Ti5Ga3 (I4/mcm): theory against experiment

Lattice constant c: calculated: r2SCAN meta-GGA 4.955 Å | experiment: 5.054 Å (D8_m (W5Si3 type))
Lattice constant a: calculated: r2SCAN meta-GGA 10.23 Å | experiment: 10.218 Å (D8_m (W5Si3 type))